Computed values

- hexagonal AgMg2 [P-62m, no. 189]: r²SCAN average volume of magnesium atoms by Bader partitioning 8.0 Å3, average volume of silver atoms by Bader partitioning 42.7 Å3
- hexagonal Sn6Nb6Sc [P6/mmm, no. 191]: r²SCAN average volume of scandium atoms by Bader partitioning 13.3 Å3, average volume of niobium atoms by Bader partitioning 17.3 Å3, average volume of tin atoms by Bader partitioning 26.4 Å3
- cubic Zn7CdSe8 [F-43m, no. 216]: r²SCAN average volume of cadmium atoms by Bader partitioning 20.9 Å3, average volume of zinc atoms by Bader partitioning 14.9 Å3, average volume of selenium atoms by Bader partitioning 31.3 Å3
- KCdPdF6 [Imma]: r²SCAN average volume of potassium atoms by Bader partitioning 20.8 Å3, average volume of cadmium atoms by Bader partitioning 14.4 Å3, average volume of palladium atoms by Bader partitioning 12.7 Å3, average volume of fluorine atoms by Bader partitioning 14.8 Å3
- CoP4O11 [P-1]: r²SCAN+U average volume of cobalt atoms by Bader partitioning 9.3 Å3, average volume of phosphorus atoms by Bader partitioning 2.9 Å3, average volume of oxygen atoms by Bader partitioning 16.1 Å3
- trigonal BiPbKCl6 [P-31c, no. 163]: r²SCAN+rVV10 average volume of potassium atoms by Bader partitioning 21.8 Å3, average volume of lead atoms by Bader partitioning 24.5 Å3, average volume of bismuth atoms by Bader partitioning 20.3 Å3, average volume of chlorine atoms by Bader partitioning 36.3 Å3
- rhombohedral Rb3B12H12Cl [R-3m, no. 166]: r²SCAN average volume of rubidium atoms by Bader partitioning 28.2 Å3, average volume of boron atoms by Bader partitioning 6.6 Å3, average volume of hydrogen atoms by Bader partitioning 10.6 Å3, average volume of chlorine atoms by Bader partitioning 39.1 Å3
- trigonal Ru8Ca3SrBa12O36 [P-3m1, no. 164]: r²SCAN average volume of barium atoms by Bader partitioning 23.5 Å3, average volume of strontium atoms by Bader partitioning 15.6 Å3, average volume of calcium atoms by Bader partitioning 10.5 Å3, average volume of ruthenium atoms by Bader partitioning 9.6 Å3, average volume of oxygen atoms by Bader partitioning 13.6 Å3